{"compound": "dissociation of adsorbed RuCl₂(CO)₃ into adsorbed RuCl(CO)₃ and Cl on Zn-precovered Ru(0001) (15.7 Zn atoms per nm²)", "system": "1.02 nm² of surface per periodic cell", "method": "harmonic transition-state theory on RPBE//rev-vdW-DF2", "remark": "may be too fast, as any rise to the separated fragments isn't counted", "log10 of the reaction probability per collision from the gas (300 °C)": -1.1}
{"compound": "MoO₂Cl₂* → MoOCl₂* + O* on tetragonal MoSi₂(112), Si-terminated, 4.0 N(CH₃)₂ nm⁻² precoverage", "system": "1.24 nm² of surface per periodic cell", "method": "harmonic transition-state theory on RPBE//rev-vdW-DF2", "remark": "the surface itself rearranges; any barrier to entering the layer is left out; may be too fast, as any rise to the separated fragments isn't counted", "log10 of the reaction probability per collision from the gas (300 °C, if the layer doesn't block it)": -8.3}
{"compound": "reaction MoH2Cp2* → MoHCp2* + H* on Mo(321) precovered with 1.8 (Cp) per nm²", "system": "1.67 nm² of surface per periodic cell", "method": "harmonic transition-state theory on rev-vdW-DF2", "remark": "this method missed its lab check on clean surfaces' barriers; any barrier to entering the layer is left out; may be too fast, as any rise to the separated fragments isn't counted", "log10 of the reaction probability per collision from the gas (300 °C, if the layer doesn't block it)": 0.0}
{"compound": "surface reaction AlI₃(ads) → AlI₂(ads) + I(ads) on Al/Rh-terminated RhAl(110) initially covered with 5.9 Cl adatoms per nm²", "system": "1.01 nm² of surface per periodic cell", "method": "harmonic transition-state theory on rev-vdW-DF2", "remark": "this method missed its lab check on clean surfaces' barriers; the saddle has no imaginary mode on a rigid slab; may be too fast, as any rise to the separated fragments isn't counted", "log10 of the reaction probability per collision from the gas (300 °C, if the layer doesn't block it)": 0.0}
{"compound": "reaction AlH(CH3)2* → AlH(CH3)* + CH3* on Al-terminated γ-TiAl(110) precovered with 8.8 Cl per nm²", "system": "1.37 nm² of surface per periodic cell", "method": "harmonic transition-state theory on RPBE//rev-vdW-DF2", "remark": "the layer has a lower arrangement that the search missed; the surface itself rearranges; counts from the reactant's rearranged layer; the top may be too high, as its layer is in a higher form than the reactant's; the search may have missed a lower arrangement of the layer; may include a further rebuilding of the surface; the layer is metastable", "log10 of the reaction probability per collision from the gas (300 °C, if the layer doesn't block it)": -12.7}
{"compound": "bond-breaking step Ir(CH₂CHCH₂)(CO)₃* → Ir(CH₂CCH₂)(CO)₃* + hydrogen adatom on iridium (211) with a preadsorbed CO density of 7.7 nm⁻²", "system": "1.82 nm² of surface per periodic cell", "method": "harmonic transition-state theory on rev-vdW-DF2", "remark": "this method missed its lab check on clean surfaces' barriers; may be too fast, as any rise to the separated fragments isn't counted", "log10 of the reaction probability per collision from the gas (300 °C, if the layer doesn't block it)": 0.0}
{"compound": "dissociation of adsorbed SiH₂I₂ into SiHI₂* and H* on Si-terminated Mo₃Si(110) bearing 3.7 N(CH₃)₂ per nm²", "system": "1.35 nm² of surface per periodic cell", "method": "harmonic transition-state theory on rev-vdW-DF2", "remark": "this method missed its lab check on clean surfaces' barriers; the layer rearranges into a higher form than its reference, and a lower one may exist; the search may have missed a lower arrangement of the layer; any barrier to entering the layer is left out", "log10 of the reaction probability per collision from the gas (300 °C, if the layer doesn't block it)": 0.0}
{"compound": "the reaction SiH2Cl2* → SiH2Cl* + Cl* on Si-terminated NiSi2(111) precovered with 5.2 CH2CHCH2 per nm²", "system": "1.15 nm² cell", "method": "harmonic transition-state theory on RPBE//rev-vdW-DF2", "remark": "the layer has a lower arrangement that the search missed; the surface itself rearranges; the layer rearranges into a higher form than its reference, and a lower one may exist; the search may have missed a lower arrangement of the layer; the barrier may be too low, as DFT didn't follow the whole path", "log10 of the reaction probability per collision from the gas (300 °C, if the layer doesn't block it)": -22.8}